{"compound": "near-interface V_O at the 4H-SiC(1-100)/SiO₂ interface", "system": "2-coordinated site (all Si) in amorphous SiO₂, 5.5 Å away from interface 2", "method": "TASK", "remark": "one site in one model; a metastable level in HSE06; the same calculation in HSE06 missed its lab check", "transition level above valence band of 4H-SiC (+2/+1) [eV]": 0.85}